| formula | space group | system | method | result |
|---|---|---|---|---|
| HfZrMoTiO8 | P222 | +1.6% uniaxial strain along [010] | sX-LDA | largest on-site spin moment 1.776 μ_B |
| iron aluminum silicide (FeAlSi2) | Cmcm | - | r2SCAN-L | DOS near EF (about ±0.2 eV) 0.364 states/eV per atom |